Simulation summary

Ag1 Li2 Sn1 [F-43m], J ∥ [10-1] on (111), single crystal, Fuchs-Sondheimer-type diffuse surfaces with p = 0; r²SCAN + a Boltzmann size-effect model (remark: not checked against measurements; its bulk resistivity comes from a calculation that missed its lab check); resistivity of a 5 nm wide square wire at 295 K: 34.1 μΩ·cm; resistivity of a 10 nm wide square wire at 295 K: 21.4 μΩ·cm; resistivity of a 20 nm wide square wire at 295 K: 14.9 μΩ·cm
breithauptite (nickel monoantimonide), monocrystalline with (11-20) top facet, current flow in the plane of that facet and normal to [0001], zero surface specularity; r²SCAN + a Boltzmann size-effect model (remark: not checked against measurements; its bulk resistivity comes from a calculation that missed its lab check); resistivity of a 5 nm wide square wire at 295 K: 30.6 μΩ·cm; resistivity of a 10 nm wide square wire at 295 K: 19.1 μΩ·cm; resistivity of a 20 nm wide square wire at 295 K: 13.2 μΩ·cm
L10 PtCd, J ∥ [010] on (100), single crystal, Fuchs-Sondheimer-type diffuse surfaces with p = 0; r²SCAN + a Boltzmann size-effect model (remark: not checked against measurements; its bulk resistivity comes from a calculation that missed its lab check); resistivity of a 5 nm wide square wire at 295 K: 36.6 μΩ·cm; resistivity of a 10 nm wide square wire at 295 K: 20.8 μΩ·cm; resistivity of a 20 nm wide square wire at 295 K: 12.6 μΩ·cm
Pd2Si [P-62m], (10-11) top surface, current along [-12-10], single crystal with fully diffuse surfaces; r²SCAN + a Boltzmann size-effect model (remark: not checked against measurements; its bulk resistivity comes from a calculation that missed its lab check; the phonons aren't converged); resistivity of a 5 nm wide square wire at 295 K: 71.5 μΩ·cm; resistivity of a 10 nm wide square wire at 295 K: 47.7 μΩ·cm; resistivity of a 20 nm wide square wire at 295 K: 35.7 μΩ·cm